Simulation summary

Within LDA, a neutral Se interstitial in Ga3In4Te6Se (P-1, No. 2) (supercell size: 28 atoms) is found to have a density of states within about 0.4 eV of the Fermi energy of 0.423 states/eV per atom.

Within optB88-vdW, VCr3InTe8 (R3m, No. 160) is found to have a density of states within about 0.4 eV of the Fermi energy of 0.361 states/eV per atom, a spin polarisation near the Fermi level of 75.89 % and a largest atomic spin magnetic moment of 3.022 Bohr magnetons.

Cd incorporated on the Ge sublattice in Cr3Ge (Pm-3n, No. 223) (1/8 substitution) was studied in TM, where its density of states within about 0.4 eV of the Fermi energy equals 0.753 states/eV per atom.

Ag substituting for In in Rh3In3Ga (R-3m) (16.7% Ag) was studied in HSE06, where its density of states within about 0.4 eV of the Fermi energy equals 0.342 states/eV per atom.

ZnIr3V2 (P4/mmm, No. 123) was studied in optB88-vdW, where its density of states within about 0.4 eV of the Fermi energy equals 0.859 states/eV per atom.

Within vdW-DF-cx, AgPd14Hf (P4/mmm, No. 123) is found to have a density of states within about 0.4 eV of the Fermi energy of 1.158 states/eV per atom.

Neutral As on the Ga site (site 5 of 5) in AlGa5N5As (Cm, No. 8) (supercell size: 36 atoms) was studied in r2SCAN, where its density of states within about 0.4 eV of the Fermi energy equals 0.039 states/eV per atom.

Within r2SCAN, NiCu3Ir4 (Fmm2, No. 42) is found to have a density of states within about 0.4 eV of the Fermi energy of 0.974 states/eV per atom and a mixing energy relative to IrNi and IrCu in the Pmmn structure of 8.802 meV per atom.

Within PBEsol, V5Si3 (I4/mcm) is found to have a density of states within about 0.4 eV of the Fermi energy of 0.762 states/eV per atom.

Within HSE06, Ag substituting for Pd (11-fold site) in hexagonal Pd2Ge (P-62m) (16.7% Ag) is found to have a density of states within about 0.4 eV of the Fermi energy of 0.153 states/eV per atom.

Nb2Ta6Ti (P-3m1, No. 164) was studied in HISS, where its density of states within about 0.4 eV of the Fermi energy equals 0.986 states/eV per atom.

Al4NiCuPt4Ru6 (I4/mmm, No. 139) was studied in PBEsol, where its density of states within about 0.4 eV of the Fermi energy equals 0.887 states/eV per atom and its mixing energy relative to Ru3Pt2NiAl2 and Ru3Pt2CuAl2 in the P4/mmm structure equals -0.342 meV per atom.

Within HISS, Sr incorporated on the Ba sublattice in Sn3CuPd4Ba2 (P-4m2, No. 115) (1/8 substitution) is found to have a density of states within about 0.4 eV of the Fermi energy of 0.446 states/eV per atom.

Within HSE06, Zn incorporated on the Cu sublattice (next to 8 Al and 3 Ni) in Al9Cu4Ni2 (P-3m1, No. 164) (1/12 substitution) is found to have a density of states within about 0.4 eV of the Fermi energy of 0.187 states/eV per atom.

Within PBEsol+U, BaPbUCoO6 (F-43m) (remark: doubtful) is found to have a density of states within about 0.4 eV of the Fermi energy of 0.370 states/eV per atom and a spin polarisation near the Fermi level of -99.59 %.

A neutral Hf vacancy in Zn9Hf2La (R-3m, No. 166) (supercell size: 36 atoms) was studied in HSEsol, where its density of states within about 0.4 eV of the Fermi energy equals 0.457 states/eV per atom.

LaPtSiGe (Amm2) was studied in PBEsol, where its density of states within about 0.4 eV of the Fermi energy equals 0.364 states/eV per atom and its mixing energy relative to LaPtSi2 and LaPtGe2 in the Cmcm structure equals 9.844 meV per atom.

Within HSEsol, Zn2AgMgSe4 (I-42m, No. 121) is found to have a density of states within about 0.4 eV of the Fermi energy of 0.416 states/eV per atom.

Within HSE06, ZnSc2Y (P4/mmm, No. 123) is found to have a density of states within about 0.4 eV of the Fermi energy of 0.855 states/eV per atom.

Neutral Ge on the Y site in YGe (C2/c, No. 15) (supercell size: 32 atoms) was studied in r2SCAN+SOC, where its density of states within about 0.4 eV of the Fermi energy equals 0.507 states/eV per atom.

BiRu2Ba3O9 (P-3m1, No. 164) was studied in PBEsol, where its density of states within about 0.4 eV of the Fermi energy equals 0.565 states/eV per atom.

Within r2SCAN, Al2W3Nb2Ta (C2, No. 5) is found to have a density of states within about 0.4 eV of the Fermi energy of 0.891 states/eV per atom and a mixing energy relative to Ta3W3Al2 and Nb3W3Al2 in the R32 structure of -0.151 meV per atom.

Ru6NbTa (I4/mmm, No. 139) was studied in HSEsol, where its density of states within about 0.4 eV of the Fermi energy equals 0.873 states/eV per atom.

Within WC, CrB-type tantalum monoboride is found to have a density of states within about 0.4 eV of the Fermi energy of 0.212 states/eV per atom.

Within r2SCAN, neutral Zr on the Al site (site 1 of 8) in Al12NbZr3 (P4mm, No. 99) (supercell size: 64 atoms) is found to have a density of states within about 0.4 eV of the Fermi energy of 0.304 states/eV per atom.

Within r2SCAN+SOC, a neutral Ta vacancy (6-fold site) in Ta3Ti3C4Si2 (P-3m1, No. 164) (supercell size: 48 atoms) is found to have a density of states within about 0.4 eV of the Fermi energy of 0.294 states/eV per atom.

Y substituting for La in La2IrRh3Ga4 (C222) (1 in 6) was studied in optB88-vdW, where its density of states within about 0.4 eV of the Fermi energy equals 0.507 states/eV per atom.

Within vdW-DF-cx, Au3Pt (Pmm2, No. 25) is found to have a density of states within about 0.4 eV of the Fermi energy of 0.460 states/eV per atom.

Ge incorporated on the Ga sublattice in GaAuLa6 (C2/m, No. 12) (1/4 substitution) was studied in r2SCAN+rVV10+SOC, where its density of states within about 0.4 eV of the Fermi energy equals 0.970 states/eV per atom.

Within r2SCAN, Zr2MgN3 (Pnma, No. 62) is found to have a density of states within about 0.4 eV of the Fermi energy of 0.166 states/eV per atom.

Within HSE06, neutral Mo on the N site in Mo3ZrC2N2 (C2/m, No. 12) (supercell size: 32 atoms) is found to have a density of states within about 0.4 eV of the Fermi energy of 0.225 states/eV per atom.

A neutral F interstitial in Rb2LiCdF6 (Fm-3m) (40-atom cell) was studied in mBEEF (remark: doubtful: the average over energy may be far from the value at the Fermi level itself, and can even change the other way), where its density of states within about 0.4 eV of the Fermi energy equals 0.465 states/eV per atom.